At the hybrid DFT (HSE06) level, the H interstitial complexed with a substitutional Au dopant in Si (charge -1, spin 1/2, about C1 symmetry, nucleus: Si with 4 Si at 2.36 to 2.37 Å, 7.72 Å from the atom with the most spin) (remark: the isotropic part lacks core polarization) shows a ²⁹Si isotropic hyperfine coupling constant of -25.4 MHz and an anisotropic HF interaction constant b for ²⁹Si (defined by A∥ = a + 2b) of -4.16 MHz.